Ba2GeSb4S10 (No. 135), Ge-on-Sb antisite defect, lattice site 8h, frac. coords 0.13 0.41 0, in the growth limit where the defect forms most readily / r²SCAN+rVV10 with HSE06 band edges / defect formation energy with EF halfway between the VBM and CBM 0.40 eV